Simulation summary

r2SCAN+rVV10 gives an O atom (in C5O5W; bonded to C; O-C 1.17 Å; one of 2 alike) of the adsorbed product of the step W(CO)6 → W(CO)5* + CO* on bare Ir(111) (coverage 0.98 per nm²) (remark: the product may have lower forms) a height above the topmost non-hydrogen atom of the adsorbate-free surface of 2.9 Å.
r2SCAN+rVV10 predicts that a Mo atom (bonded to 2 O and 2 Cl, and to 2 O of the surface) of intact adsorbed MoO2Cl2 on hydroxylated monoclinic HfO2(-111), with 2.3 terminal OH, 2.3 bridging OH and 2.3 H2O per nm² (coverage 0.76 per nm²) (remark: a bond of the surface opens) has a height above the topmost non-hydrogen atom of the adsorbate-free surface of 0.7 Å.